We ran an optimally tuned hybrid (PBE-based) on Ag2HgSSe3Si (space group Cm) and found that its optimally tuned short-range exact-exchange fraction is 30.2 % and its ⟨r²⟩ − ⟨r⟩² of the Wannier function used for tuning is 2.40 Å². We ran an optimally tuned hybrid (PBE-based) on ClO4Y3 (space group Cmcm) and found that its optimally tuned short-range exact-exchange fraction is 27.8 % and its ⟨r²⟩ − ⟨r⟩² of the Wannier function used for tuning is 1.22 Å². When Bi3GaO6 (space group Cmc2_1) is calculated with an optimally tuned hybrid (PBE-based), the optimally tuned short-range exact-exchange fraction is 19.1 % and the ⟨r²⟩ − ⟨r⟩² of the Wannier function used for tuning is 2.14 Å². We ran an optimally tuned hybrid (PBE-based) on Na4O5W (space group P-1) and found that its optimally tuned short-range exact-exchange fraction is 25.4 % and its ⟨r²⟩ − ⟨r⟩² of the Wannier function used for tuning is 1.07 Å². We ran an optimally tuned hybrid (PBE-based) on Cs3VSe4 (space group I-43m) and found that its optimally tuned short-range exact-exchange fraction is 32.2 % and its ⟨r²⟩ − ⟨r⟩² of the Wannier function used for tuning is 7.29 Å². When BaGe4O9 (space group P321) is calculated with an optimally tuned hybrid (PBE-based), the optimally tuned short-range exact-exchange fraction is 28.3 % and the ⟨r²⟩ − ⟨r⟩² of the Wannier function used for tuning is 0.90 Å². We ran an optimally tuned hybrid (PBE-based) on lanthanum dimolybdate (La2Mo2O9) (space group P1) and found that its optimally tuned short-range exact-exchange fraction is 22.6 % and its ⟨r²⟩ − ⟨r⟩² of the Wannier function used for tuning is 1.56 Å². When GeS4Sb2 (space group R3m) is calculated with an optimally tuned hybrid (PBE-based), the optimally tuned short-range exact-exchange fraction is 16.3 % and the ⟨r²⟩ − ⟨r⟩² of the Wannier function used for tuning is 3.30 Å². We ran an optimally tuned hybrid (PBE-based) on GaMg2N4P (space group Pmn2_1) and found that its optimally tuned short-range exact-exchange fraction is 27.9 % and its ⟨r²⟩ − ⟨r⟩² of the Wannier function used for tuning is 1.31 Å². When orthorhombic silicon(IV) selenide is calculated with an optimally tuned hybrid (PBE-based), the optimally tuned short-range exact-exchange fraction is 36.8 % and the ⟨r²⟩ − ⟨r⟩² of the Wannier function used for tuning is 2.16 Å². When SrCu2GeSe4 (space group P3121) is calculated with an optimally tuned hybrid (PBE-based), the optimally tuned short-range exact-exchange fraction is 33.8 % and the ⟨r²⟩ − ⟨r⟩² of the Wannier function used for tuning is 2.39 Å². We ran an optimally tuned hybrid (PBE-based) on Rb2TiW3O12 (space group R-3m) and found that its optimally tuned short-range exact-exchange fraction is 19.8 % and its ⟨r²⟩ − ⟨r⟩² of the Wannier function used for tuning is 1.25 Å².